Calculated properties

With DFT-LDA, we obtain for the (11-20) surface of beta-MoSi2 (No. 180) (6.1 Å thick layer) a work function of 4.69 eV. Experiment gives MoSi2 (I4/mmm) a work function of 4.73 eV.
With PET-OMat-S (machine-learned potential), we obtain for Na2AgIn3S6 (No. 12) a bulk modulus of 49 GPa.